Simulation summary

Y2NiSnSe6 in C2 by r²SCAN+rVV10 => calculated Eg 0.00 eV